Calculated properties

Task: estimate the r2SCAN+rVV10 result for a-In<sub>35.14</sub>O<sub>60.58</sub>Sn<sub>3.6</sub>Zn<sub>0.68</sub> (remark: a learned potential made the glass).
Answer: electronic dielectric constant 4.55 and static dielectric constant 16.6

Task: estimate the r²SCAN result for a-Hf<sub>30.2</sub>Al<sub>3.7</sub>O<sub>66</sub> (remark: a learned potential made the glass).
Answer: static dielectric constant 17.119

Q: What does HSE give for an Au dopant on a La site in a-La<sub>2</sub>O<sub>3</sub> (remark: this method missed its lab check; a learned potential made the glass)?
A: The standard deviation over sites of the vertical level above valence band (charge +1 to 0) is 0.28 eV, the standard deviation over sites of the vertical level above valence band (charge 0 to -1) is 0.20 eV, the standard deviation over sites of the vertical level above valence band (charge -1 to 0) is 0.45 eV and the standard deviation over sites of the vertical level above valence band (charge -1 to -2) is 0.57 eV.

Q: What does r2SCAN+rVV10 give for a-Al<sub>19.7</sub>Lu<sub>8</sub>Hf<sub>6.8</sub>Si<sub>3.4</sub>O<sub>62</sub> (remark: a learned potential made the glass)?
A: The harmonic heat capacity (100 K) is 0.151 J/(g K), the harmonic heat capacity (150 K) is 0.236 J/(g K), the harmonic heat capacity (200 K) is 0.308 J/(g K), the harmonic heat capacity (250 K) is 0.365 J/(g K), the harmonic heat capacity (300 K) is 0.409 J/(g K) and the harmonic heat capacity (400 K) is 0.469 J/(g K).

Q: What does r²SCAN give for amorphous molybdenum-titanium-aluminum alloy (61 at.% Mo, 26 at.% Ti and 13 at.% Al) (remark: a learned potential made the glass; some cells are partly ordered; not converged)?
A: The thermopower at 300 K is 2.6 μV/K.

Task: estimate the r²SCAN result for amorphous zirconium-titanium alloy (67 at.% Zr and 33 at.% Ti) (remark: a learned potential made the glass; some cells are partly ordered).
Answer: density 5.99 g/cm³

Task: estimate the r²SCAN result for amorphous La71Zr29 oxynitride with 31% N (remark: a learned potential made the glass).
Answer: static dielectric constant 27.935

Q: What does r2SCAN+rVV10 give for amorphous As5Se68Te27 (remark: a learned potential made the glass; this method failed its lab check; its conductivities tend to be low)?
A: The Allen-Feldman thermal conductivity (600 K) is 0.136 W/(m K).